Simulation summary

r2SCAN predicts that tetragonal Ga₁₆Co₃Y₄ [P4/mmm] has a cell volume per atom of 17.1 A^3/atom. r2SCAN gives KCuTiSe3 [P21/m] a cell volume per atom of 23.4 A^3/atom. HSEsol gives Zn4Te3S [Pmn21] a cell volume per atom of 25.6 A^3/atom. r2SCAN gives tetragonal Ni₂SmGe₂ [I4/mmm] a cell volume per atom of 16.3 A^3/atom.